First-principles data

trigonal ordered W1.5Mo0.5SiC3 (P3m1, trigonal)
functional: MACE-MPA-0 (machine-learned potential)
remark: without LO-TO splitting
top zone-centre optical mode: 675 cm-1

orthorhombic ZnCo2ZrHf (Imm2, orthorhombic)
functional: DFT (PBEsol)
remark: without LO-TO splitting
top zone-centre optical mode: 264 cm-1

orthorhombic Pd2CaAsP3 (Imm2, orthorhombic)
functional: PET-OMat-S (machine-learned potential)
remark: without LO-TO splitting
top zone-centre optical mode: 459 cm-1

tetragonal TaGe (I41md, tetragonal)
functional: hybrid DFT (HSE06)
remark: without LO-TO splitting
top zone-centre optical mode: 262 cm-1